Computed values

According to rev-vdW-DF2, the reaction Co(Me-amd)2(g) → Co(s) + 7/2 C(s) + 2 N2(g) + 9/2 CH4(g) (Me-amd: N,N'-dimethylacetamidinate) (remark: this method missed its lab check, putting depositions too far uphill) has an electronic energy of reaction of -3.82 eV, a ΔrG at 200 °C, pi = 1 bar for every gas of -7.50 eV, a ΔrG at 300 °C, pi = 1 bar for every gas of -8.17 eV and a ΔrG at 400 °C, pi = 1 bar for every gas of -8.82 eV.

At the r2SCAN+rVV10//rev-vdW-DF2 level, the reaction Ir(CH2CHCHCH2)Cp(g) + 4/3 O3(g) → Ir(s) + CpH(g) + 5/6 CH2CHCHCH2(g) + 2/3 CO2(g) + 4/3 O2(g) (remark: this method missed its lab check, putting depositions too far uphill) shows an electronic energy of reaction of -5.60 eV, a ΔrG at 200 °C, pi = 1 bar for every gas of -6.82 eV, a ΔrG at 300 °C, pi = 1 bar for every gas of -7.07 eV and a ΔrG at 400 °C, pi = 1 bar for every gas of -7.32 eV.

At the optB88-vdW//rev-vdW-DF2 level, the reaction 32/5 Ti5Si3(s) + TiCpCl3(g) → 24/5 Ti5Si4(s) + 3/2 TiCl2(s) + 5/2 TiH2(s) + 5 TiC(s) (remark: this method missed its lab check, putting depositions too far uphill) shows an electronic energy of reaction of -10.07 eV, a ΔrG at 200 °C, pi = 1 bar for every gas of -8.82 eV, a ΔrG at 300 °C, pi = 1 bar for every gas of -8.47 eV and a ΔrG at 400 °C, pi = 1 bar for every gas of -8.12 eV.

At the r2SCAN+rVV10//rev-vdW-DF2 level, the reaction Pt(CH2CHCH2)2(g) → Pt(s) + 7/4 CH2CCH2(g) + 3/4 CH4(g) (remark: this method missed its lab check, putting depositions too far uphill) shows an electronic energy of reaction of 0.73 eV, a ΔrG at 200 °C, pi = 1 bar for every gas of -0.61 eV, a ΔrG at 300 °C, pi = 1 bar for every gas of -0.86 eV and a ΔrG at 400 °C, pi = 1 bar for every gas of -1.10 eV.